Calculated properties

substrate-free HfO2 film with a thickness of 5 cation layers, cut parallel to the (111) plane of the polar Pca21 crystal, spontaneous polarization along c, positive termination takes up 2 OH⁻ and negative termination 2 H⁺, both per 45 Å² | r2SCAN+rVV10 (remark: not checked against measurements) | effective coordination number CN_eff for cation plane 1, starting from the surface with positive polarization charge: 6.0 | effective coordination number CN_eff for cation plane 2, starting from the surface with positive polarization charge: 6.8 | effective coordination number CN_eff for cation plane 3, starting from the surface with positive polarization charge: 6.8 | effective coordination number CN_eff for cation plane 4, starting from the surface with positive polarization charge: 6.7 | effective coordination number CN_eff for cation plane 5, starting from the surface with positive polarization charge: 6.0
freestanding (100)-oriented monoclinic Hf0.5Zr0.5O2 (P21/c) thin film with a thickness of 6 cation layers, alternating Hf/Zr layers, coverage of 2 H2O per 27 Å² surface cell on each side | r2SCAN+rVV10 (remark: not checked against measurements) | effective coordination number in cation layer 1 from the surface, averaged over both faces: 6.6 | effective coordination number in cation layer 2 from the surface, averaged over both faces: 6.7 | effective coordination number in cation layer 3 from the surface, averaged over both faces: 6.8
a free-standing (-101) film of 8 cation layers cut from monoclinic (P21/c) ZrO2, with 2 H2O taken up on each face per 35 Å² cell | r2SCAN+rVV10 (remark: not checked against measurements) | effective coordination number in cation layer 1 from the surface, averaged over both faces: 6.2 | effective coordination number in cation layer 2 from the surface, averaged over both faces: 6.8 | effective coordination number in cation layer 3 from the surface, averaged over both faces: 6.7 | effective coordination number in cation layer 4 from the surface, averaged over both faces: 6.7
a free-standing (10-10) film of 6 cation layers cut from wurtzite (P63mc) AlN, 2×1 cell, with 3 H2O taken up on each face per 31 Å² cell | r2SCAN+rVV10 (remark: not checked against measurements) | effective coordination number in cation layer 1 from the surface, averaged over both faces: 3.9 | effective coordination number in cation layer 2 from the surface, averaged over both faces: 4.0 | effective coordination number in cation layer 3 from the surface, averaged over both faces: 4.0